{"formula": "In4AsP3S4", "sg": "#8", "xc": "MACE-MPA-0 (machine-learned potential)", "formation energy [eV/atom]": -0.3}
{"formula": "PdAu3In", "sg": "Cmcm", "xc": "DFT-HSE06", "remark": "doubtful: it includes the strain energy of another functional's geometry", "formation energy [eV/atom]": -0.3}
{"formula": "CaTiPbO5", "sg": "#2", "xc": "MACE-MPA-0+D3(BJ) (machine-learned potential)", "formation energy [eV/atom]": -2.4}
{"formula": "Ba3In2O4S2", "sg": "I4/mmm", "xc": "SevenNet-0 (machine-learned potential)", "formation energy [eV/atom]": -1.9}
{"formula": "WMn2Si", "sg": "#225", "xc": "DFT-HSE06", "remark": "doubtful: it includes the strain energy of another functional's geometry", "formation energy [eV/atom]": 0.4}
{"formula": "CuAg5As2S8", "sg": "#5", "xc": "DFT-PBEsol", "formation energy [eV/atom]": -0.1}
{"formula": "ScCuGa2", "sg": "#63", "xc": "DFT-r2SCAN", "formation energy [eV/atom]": -0.5}
{"formula": "Nb2AlW12", "sg": "I4/m", "xc": "SevenNet-l3i5 (machine-learned potential)", "formation energy [eV/atom]": 0.0}
{"formula": "Sr4BiTe2Br", "sg": "#139", "xc": "DFT-HSE06", "formation energy [eV/atom]": -1.8}
{"formula": "Y2RuF2", "sg": "#139", "xc": "BEEF-vdW", "remark": "doubtful: it includes the strain energy of another functional's geometry", "formation energy [eV/atom]": -2.3}
{"formula": "NbMo2Se6", "sg": "#8", "case": "nanosheet, thickness 1 layer", "xc": "r2SCAN+D3(BJ)", "formation energy [eV/atom]": -0.7}
{"formula": "Sc6Sb2P", "sg": "#189", "xc": "DFT (LDA)", "formation energy [eV/atom]": -1.0}
{"formula": "CuAlGe", "sg": "#216", "xc": "TM", "remark": "doubtful: it includes the strain energy of another functional's geometry", "formation energy [eV/atom]": -0.1}
{"formula": "Pd5Ag7", "sg": "#12", "xc": "DFT-PBEsol", "formation energy [eV/atom]": 0.0}
{"formula": "Zn3Ta2O8", "sg": "#15", "xc": "TM", "remark": "doubtful: it includes the strain energy of another functional's geometry", "formation energy [eV/atom]": -2.2}
{"formula": "K2AuIBr4", "sg": "#12", "xc": "DFT-PBEsol", "formation energy [eV/atom]": -1.1}
{"formula": "Ti4Pd4Au3", "sg": "#139", "xc": "DFT (LDA)", "remark": "doubtful: it includes the strain energy of another functional's geometry", "formation energy [eV/atom]": -0.6}
{"formula": "SrPtCuAl5", "sg": "#44", "xc": "r2SCAN+D3(BJ)-ATM+SOC", "remark": "doubtful: it includes the strain energy of another functional's geometry", "formation energy [eV/atom]": -0.6}
{"formula": "MgCu2Zn3O6", "sg": "#157", "xc": "DFT-PBEsol", "formation energy [eV/atom]": -1.3}
{"formula": "CaMg5Cu2", "sg": "#71", "xc": "r2SCAN+rVV10", "formation energy [eV/atom]": 0.0}
{"formula": "NiV2S4", "sg": "#12", "xc": "DFT-PBEsol", "formation energy [eV/atom]": -0.9}
{"formula": "ZnMoN2", "sg": "#194", "xc": "MACE-MPA-0 (machine-learned potential)", "formation energy [eV/atom]": -0.1}
{"formula": "PdAgZnIn", "sg": "#216", "xc": "DFT-r2SCAN", "formation energy [eV/atom]": -0.3}
{"formula": "MgZrPdZn", "sg": "#216", "xc": "DFT-r2SCAN", "formation energy [eV/atom]": -0.5}